Q: What does harmonic transition-state theory on RPBE//rev-vdW-DF2 give for the reaction Ni(CH3CH(CH2)CH3)Cl* → Ni(CH3C(CH2)CH3)Cl* + H* on Al-terminated Ni2Al3(10-11) (remark: the barrier may be too low, as DFT didn't follow the whole path)?
A: The log10 of the forward rate constant in s⁻¹ (200 °C) is 9.2, the log10 of the forward rate constant in s⁻¹ (300 °C) is 9.9, the log10 of the forward rate constant in s⁻¹ (400 °C) is 10.3 and the log10 of the backward rate constant in s⁻¹ (300 °C, per site at unit coverages) is 8.0.

Task: estimate the harmonic transition-state theory on optB88-vdW//rev-vdW-DF2 result for the reaction H2* → 2 H* on Si-terminated CoSi2(111) precovered with 10.8 H per nm² (supercell area of 1.12 nm²) (remark: the same calculation in rev-vdW-DF2 missed its lab check on clean surfaces' barriers).
Answer: log10 of the forward rate constant in s⁻¹ (200 °C) -0.5, log10 of the forward rate constant in s⁻¹ (300 °C) 1.3, log10 of the forward rate constant in s⁻¹ (400 °C) 2.5, log10 of the backward rate constant in s⁻¹ (300 °C, per site at unit coverages) -0.2 and log10 of the reaction probability per collision from the gas (300 °C, if the layer doesn't block it) -10.3

Q: What does harmonic transition-state theory on RPBE//rev-vdW-DF2 give for the reaction RuCl4* → RuCl3* + Cl* on Ru(0001) precovered with 11.8 H per nm² (1.02 nm² cell) (remark: may be too fast, as any rise to the separated fragments isn't counted)?
A: The log10 of the forward rate constant in s⁻¹ (200 °C) is 12.0, the log10 of the forward rate constant in s⁻¹ (300 °C) is 12.2, the log10 of the forward rate constant in s⁻¹ (400 °C) is 12.3 and the log10 of the reaction probability per collision from the gas (300 °C, if the layer doesn't block it) is 0.0.

Task: estimate the harmonic transition-state theory on optB88-vdW//rev-vdW-DF2 result for the reaction CoH(PF₃)₄* → CoH(PF₃)₃* + PF₃* on the Co/Si termination of CoSi(100) precovered by CH₃ at 5.1 per nm² (supercell area of 1.56 nm²) (remark: the same calculation in rev-vdW-DF2 missed its lab check on clean surfaces' barriers; it may split as it lands; only an estimate, as no saddle converged; may be too fast, as any rise to the separated fragments isn't counted).
Answer: log10 of the forward rate constant in s⁻¹ (200 °C) 1.3, log10 of the forward rate constant in s⁻¹ (300 °C) 3.0 and log10 of the forward rate constant in s⁻¹ (400 °C) 4.2

Q: What does harmonic transition-state theory on rev-vdW-DF2 give for the elementary step CpZrCl3* + AlH₃* → CpZrCl2* + AlH₃Cl* on ZrAl₃(110) (D0_23, Al-terminated) (remark: this method missed its lab check on barriers; the saddle is mainly another motion than the bond's breaking; further bonds break past the saddle)?
A: The log10 of the forward rate constant in s⁻¹ (200 °C, per site at unit coverages) is 7.4, the log10 of the forward rate constant in s⁻¹ (300 °C, per site at unit coverages) is 8.3, the log10 of the forward rate constant in s⁻¹ (400 °C, per site at unit coverages) is 8.9 and the log10 of the backward rate constant in s⁻¹ (300 °C, per site at unit coverages) is 6.9.

Task: estimate the harmonic transition-state theory on r2SCAN+rVV10//rev-vdW-DF2 result for the reaction Mo(CH3NCH2)(N(CH3)2)* → Mo(N(CH3)2)* + CH3NCH2* on Mo/Si-terminated tetragonal MoSi2(110) (remark: the same calculation in rev-vdW-DF2 missed its lab check on barriers; the saddle has no imaginary mode on a rigid slab; a much lower path may exist).
Answer: log10 of the forward rate constant in s⁻¹ (200 °C) -3.6, log10 of the forward rate constant in s⁻¹ (300 °C) -0.6, log10 of the forward rate constant in s⁻¹ (400 °C) 1.5 and log10 of the backward rate constant in s⁻¹ (300 °C, per site at unit coverages) 3.4

Task: estimate the harmonic transition-state theory on RPBE//rev-vdW-DF2 result for Hf(NH₃)F₄* → Hf(NH₂)F₄* + H* on Hf/N-terminated HfN(100).
Answer: log10 of the forward rate constant in s⁻¹ (200 °C) 0.6, log10 of the forward rate constant in s⁻¹ (300 °C) 2.5, log10 of the forward rate constant in s⁻¹ (400 °C) 3.9 and log10 of the backward rate constant in s⁻¹ (300 °C, per site at unit coverages) -9.9

Task: estimate the harmonic transition-state theory on optB88-vdW//rev-vdW-DF2 result for the RuF₅* → RuF₄* + F* elementary reaction on Al-terminated RuAl ((100) facet) with an F precoverage of 11.2 per nm² (supercell area of 1.07 nm²) (remark: the same calculation in rev-vdW-DF2 missed its lab check on clean surfaces' barriers; the surface itself rearranges; the layer rearranges into a higher form than its reference, and a lower one may exist).
Answer: log10 of the forward rate constant in s⁻¹ (200 °C) 6.2, log10 of the forward rate constant in s⁻¹ (300 °C) 7.4, log10 of the forward rate constant in s⁻¹ (400 °C) 8.2 and log10 of the backward rate constant in s⁻¹ (300 °C, per site at unit coverages) -4.5

Q: What does harmonic transition-state theory on r2SCAN+rVV10//rev-vdW-DF2 give for the reaction Rh(CH2CHCHCH2)(Cp)* + O* → Rh(CH2CHCHCH)(Cp)* + OH* on Rh(111) (remark: the same calculation in rev-vdW-DF2 missed its lab check on barriers; an adsorbate's ring lies on the surface, and has nearly left its metal; the slab's lower magnetic state isn't used)?
A: The log10 of the forward rate constant in s⁻¹ (200 °C, per site at unit coverages) is -2.6, the log10 of the forward rate constant in s⁻¹ (300 °C, per site at unit coverages) is 0.1 and the log10 of the forward rate constant in s⁻¹ (400 °C, per site at unit coverages) is 2.0.

Q: What does harmonic transition-state theory on rev-vdW-DF2 give for the elementary step (CH₃)₂NNH₂* → N(CH₃)₂* + NH₂* over Ir(111) at a (Cp) precoverage of 1.9 per nm² (supercell area of 1.61 nm²) (remark: this method missed its lab check on clean surfaces' barriers; the layer has a lower arrangement that the search missed; may be too fast, as any rise to the separated fragments isn't counted)?
A: The log10 of the forward rate constant in s⁻¹ (200 °C) is 10.4, the log10 of the forward rate constant in s⁻¹ (300 °C) is 10.7 and the log10 of the forward rate constant in s⁻¹ (400 °C) is 11.0.

Task: estimate the harmonic transition-state theory on RPBE//rev-vdW-DF2 result for the reaction HCOOH* → HCOO* + H* on Mo(110) precovered with 2.3 (EtCp) per nm² (1.75 nm² cell).
Answer: log10 of the forward rate constant in s⁻¹ (200 °C) 9.9, log10 of the forward rate constant in s⁻¹ (300 °C) 10.5, log10 of the forward rate constant in s⁻¹ (400 °C) 10.9 and log10 of the backward rate constant in s⁻¹ (300 °C, per site at unit coverages) 4.1

Q: What does harmonic transition-state theory on RPBE//rev-vdW-DF2 give for loss of one O atom from adsorbed CH₂C(O)CHCC to the surface, forming CH₂CCHCC* and O*, on Al-terminated NiAl(100) (remark: no saddle was found on the path)?
A: The log10 of the forward rate constant in s⁻¹ (200 °C) is 6.2, the log10 of the forward rate constant in s⁻¹ (300 °C) is 7.5, the log10 of the forward rate constant in s⁻¹ (400 °C) is 8.5 and the log10 of the backward rate constant in s⁻¹ (300 °C, per site at unit coverages) is 4.6.

Q: What does harmonic transition-state theory on optB88-vdW//rev-vdW-DF2 give for the reaction Zr(MeCp)(CH3)* → Zr(CH3)* + (MeCp)* on Si-terminated ZrSi2(021) (axes c < a < b) (remark: the same calculation in rev-vdW-DF2 missed its lab check on barriers; no saddle was found on the path)?
A: The log10 of the forward rate constant in s⁻¹ (200 °C) is -3.1, the log10 of the forward rate constant in s⁻¹ (300 °C) is 0.1, the log10 of the forward rate constant in s⁻¹ (400 °C) is 2.5 and the log10 of the backward rate constant in s⁻¹ (300 °C, per site at unit coverages) is 8.0.

Q: What does harmonic transition-state theory on optB88-vdW//rev-vdW-DF2 give for the reaction NiCp(NO)* → Ni(cyclo[CCHCHCHCH])(NO)* + H* on Si-terminated NiSi2(111) precovered with 15.6 Si per nm² (1.15 nm² cell) (remark: the same calculation in rev-vdW-DF2 missed its lab check on clean surfaces' barriers; the surface itself rearranges; may be too fast, as any rise to the separated fragments isn't counted)?
A: The log10 of the forward rate constant in s⁻¹ (200 °C) is -7.7, the log10 of the forward rate constant in s⁻¹ (300 °C) is -4.1, the log10 of the forward rate constant in s⁻¹ (400 °C) is -1.6 and the log10 of the reaction probability per collision from the gas (300 °C) is -6.1.

Task: estimate the harmonic transition-state theory on r2SCAN+rVV10//rev-vdW-DF2 result for the formation of Mo(PF₃)* and PF₃* from Mo(PF₃)₂* on the Mo/N-terminated (001) facet of β-phase Mo₂N (remark: the same calculation in rev-vdW-DF2 missed its lab check on barriers; the barrier may be far too high, as the path may not begin at the reactant's lowest pose; no saddle, as the path falls straight to the products).
Answer: log10 of the forward rate constant in s⁻¹ (200 °C) 3.2, log10 of the forward rate constant in s⁻¹ (300 °C) 4.9, log10 of the forward rate constant in s⁻¹ (400 °C) 6.2 and log10 of the backward rate constant in s⁻¹ (300 °C, per site at unit coverages) 8.2

Task: estimate the harmonic transition-state theory on RPBE//rev-vdW-DF2 result for the reaction Ni(CH2CHCH2)(Cp)* → Ni(CH2CCH2)(Cp)* + H* on Ni-terminated δ-Ni2Si(100) (axes b < a < c) (remark: an adsorbate's ring lies on the surface, and has nearly left its metal; the barrier may be too low, as DFT didn't follow the whole path; DFT didn't follow the whole path).
Answer: log10 of the forward rate constant in s⁻¹ (200 °C) -2.9, log10 of the forward rate constant in s⁻¹ (300 °C) -0.1, log10 of the forward rate constant in s⁻¹ (400 °C) 1.9 and log10 of the backward rate constant in s⁻¹ (300 °C, per site at unit coverages) 2.4

Task: estimate the harmonic transition-state theory on optB88-vdW//rev-vdW-DF2 result for the reaction CCHCHCC* → CHCC* + CHC* on Cu(111) (remark: the same calculation in rev-vdW-DF2 missed its lab check on barriers).
Answer: log10 of the forward rate constant in s⁻¹ (200 °C) -7.5, log10 of the forward rate constant in s⁻¹ (300 °C) -3.8, log10 of the forward rate constant in s⁻¹ (400 °C) -1.2 and log10 of the backward rate constant in s⁻¹ (300 °C, per site at unit coverages) 8.3

Q: What does harmonic transition-state theory on rev-vdW-DF2 give for the reaction Si3H8* → SiH3SiHSiH3* + H* on Ni/Si-terminated NiSi(111) precovered with 0.6 iPr-dad per nm² (1.54 nm² cell, iPr-dad: 1,4-diisopropyl-1,4-diazabutadiene) (remark: this method missed its lab check on clean surfaces' barriers; an adsorbed state may be short-lived; getting through the layer probably has a higher barrier; no saddle, as the path falls straight to the products)?
A: The log10 of the forward rate constant in s⁻¹ (200 °C) is 13.0, the log10 of the forward rate constant in s⁻¹ (300 °C) is 13.0 and the log10 of the forward rate constant in s⁻¹ (400 °C) is 12.9.

Task: estimate the harmonic transition-state theory on optB88-vdW//rev-vdW-DF2 result for the reaction Al(N(CH3)2)Cl2* → Al(N(CH3)2)Cl* + Cl* on Al/Cu-terminated η2-CuAl(001) (axes b < c < a) (remark: the same calculation in rev-vdW-DF2 missed its lab check on barriers).
Answer: log10 of the forward rate constant in s⁻¹ (200 °C) 9.3, log10 of the forward rate constant in s⁻¹ (300 °C) 9.9, log10 of the forward rate constant in s⁻¹ (400 °C) 10.4, log10 of the backward rate constant in s⁻¹ (300 °C, per site at unit coverages) 9.1 and log10 of the reaction probability per collision from the gas (300 °C) 0.0

Q: What does harmonic transition-state theory on RPBE//rev-vdW-DF2 give for the reaction AlI3* → AlI2* + I* on Al-terminated γ-TiAl(110) precovered with 4.4 N(CH3)2 per nm² (supercell area of 1.37 nm²) (remark: the surface itself rearranges; the layer rearranges into a higher form than its reference, and a lower one may exist; the saddle has no imaginary mode on a rigid slab; may be too fast, as any rise to the separated fragments isn't counted; the reactant is unbound in this method, so this means little)?
A: The log10 of the forward rate constant in s⁻¹ (200 °C) is -6.2, the log10 of the forward rate constant in s⁻¹ (300 °C) is -3.0 and the log10 of the forward rate constant in s⁻¹ (400 °C) is -0.8.

Q: What does harmonic transition-state theory on rev-vdW-DF2 give for the reaction Ta(N(CH3)2)4(NH)* + H* → Ta(N(CH3)2)3(NH)* + HN(CH3)2* on N-terminated ε-TaN(10-11) (remark: this method missed its lab check on barriers)?
A: The log10 of the forward rate constant in s⁻¹ (200 °C, per site at unit coverages) is -10.7, the log10 of the forward rate constant in s⁻¹ (300 °C, per site at unit coverages) is -6.6, the log10 of the forward rate constant in s⁻¹ (400 °C, per site at unit coverages) is -3.7 and the log10 of the backward rate constant in s⁻¹ (300 °C, per site at unit coverages) is -16.8.